## NbNi5 (#216), P = 6 GPa
r2SCAN results
DOS near E_F (about ±0.2 eV): 0.690 states/eV per atom

## Al4PAs2Sb (#111), ε_[110] = +1.2%, uniaxial
PET-OMat-S (machine-learned potential) results
directionally averaged lattice thermal conductivity κ_L at room temperature: 32.19 W/m·K
phonon thermal conductivity κ_ph in the plane normal to c at room temperature: 31.93 W/m·K
lattice thermal conductivity in the c direction at room temperature: 32.72 W/m·K
average κ_L at room temperature (isotopically pure): 32.80 W/m·K

## Nb4TeSe (#74)
optB88-vdW results
E_form: -0.4 eV per atom

## AlB3N3Sb (#8)
LAK results
DOS near E_F (about ±0.2 eV): 0.091 states/eV per atom

## FePtP (#129)
PBEsol results
DOS near E_F (about ±0.2 eV): 0.882 states/eV per atom
G_Hill: 52.11 GPa
Young's modulus (Voigt–Reuss–Hill average): 145.1 GPa
single-crystal elastic constant C11: 314.7 GPa
single-crystal elastic constant C12: 155.7 GPa
single-crystal elastic constant C13: 174.1 GPa

## Cd4ZnSeTe4 (#160)
r2SCAN results
atomic volume: 33 A^3/atom

## K2SCl4 (#139)
vdW-DF2 results
incompressibility: 16 GPa

## Mg2Y3Hf (#123)
HSE06 results
computed bandgap: 0.0 eV

## Cu3PtNi2 (P3m1)
HSEsol results
computed bandgap: 0.0 eV

## LaZnSi (#109)
rVV10 results
DOS near E_F (about ±0.2 eV): 0.726 states/eV per atom

## W4Ru (#87)
r2SCAN+SOC results
E_form: 0.1 eV per atom

## Fe3PtPd2 (#65)
PBEsol results
incompressibility: 207 GPa